Simulation summary

compound & symmetry & system & method & result \\
\hline
tetragonal BaZn$_{3}$Ga & #107 & neutral missing Ba atom, supercell of 25 atoms & HSE & density of states within about 0.4 eV of the Fermi level 0.442 states/eV per atom \\
monoclinic BaAgVTe$_{3}$ & #11 & (010) slab, 8.5 Å thick layer & GGA-PBEsol & largest spin moment on one atom 2.250 μB \\